Computed values

## amorphous Zr2Al2O7, one He atom, at one cell's lowest site, centred 2.29 Å from the nearest atom of the undisturbed glass, closest contact He to O 2.38 Å, at rest
r2SCAN+rVV10 results
remark: a learned potential made the glass
net charge on the He atom by Bader partitioning: -0.03 e
greatest distance moved by any atom of the glass: 0.11 Å
deformation energy of the glass: 0.02 eV

## second intermediate species formed as H3PO4 splits the germanium–oxygen bond of GeCl3-OGeH3 (a cluster mimicking GeO2) in aqueous solution, 3 further explicit waters, etchant at 1 mol/L, associative path; at this point: adduct
B3LYP-D4/C-PCM results
distance between the central Ge and the leaving O: 1.975 Å

## gaseous InH2(PH3), name: dihydrido(phosphine)indium
ωB97M-V//ωB97X-D3(BJ) results
remark: not checked against measurements
ionisation energy (vertical): 6.65 eV
adiabatic IP: 5.81 eV
electron affinity at the fixed neutral geometry: 0.64 eV
adiabatic electron affinity: 1.22 eV
anion vertical electron detachment energy (VEDE): 1.71 eV

## reduced-density amorphous InGaZnO4 (ρ = 4.75 g cm⁻³), O atom (bonded to 1 In, 1 Ga and 1 Zn at 1.81 to 2.15 Å), defect-free, quenched sample 7
LAK on r2SCAN geometries results
remark: such values missed their lab check; a learned potential made the glass
¹⁷O NMR quadrupolar coupling parameter C_Q: 4.62 MHz

## gaseous Ta(OEt)3⁺, doublet, cation of: triethoxotantalum
ωB97X-D3(BJ) results
Ta–O distance (center to ligand): 1.826 Å
angle between two Ta–O bonds: 120 deg

## dried a-SiO2 with strained, exposed Si sites and 1.4 free OH/nm², MoO2Cl2 adsorbed on a full inhibitor layer of aniline (bound by aniline → C6H6N* + H*; 1.4 per nm²), 1.45 nm² cell
transition-state theory on r2SCAN+rVV10 results
remark: not checked against measurements; one patch of a glass that a learned potential made; the slab has a lower form; with estimated vibrations
activation energy of non-dissociative desorption at 400 °C (Arrhenius): 0.71 eV
log10(A_des / s⁻¹) for molecular desorption at 400 °C: 18.3
log10 of the molecular desorption rate constant in s⁻¹ at 250 °C: 11.4
log10 of the molecular desorption rate constant in s⁻¹ at 400 °C: 13.0

## molybdenite (MoS2) (space group P6_3/mmc, no. 194), defect pair of N incorporated on the S sublattice and Ta incorporated on the Mo sublattice (N_S–Ta_Mo), 2H polytype, at the measured lattice, charge 0, Cs symmetry, local vibrational mode: the highest of 4, mainly a stretch of Ta-N
r²SCAN results
harmonic vibrational wavenumber: 616 cm^-1
harmonic vibrational frequency with the defect's ¹⁴N replaced by ¹⁵N: 596 cm^-1

## crystalline silicon (Fd-3m) doped to 1.5×10²¹ cm⁻³ with substitutional arsenic (3.12 atomic percent), periodic array of neutral dopants, at the undoped r2SCAN lattice, no spin-orbit coupling
HSE06 on r2SCAN geometries results
remark: this method missed its lab check
theoretical band gap change of the undoped host at the same electron concentration in a jellium background: -0.055 eV
optical effective mass for the same electron doping modelled by a uniform neutralising background instead of dopants: 0.353 mₑ
unscreened ħω_p (undoped host, same electron count, jellium background): 2.46 eV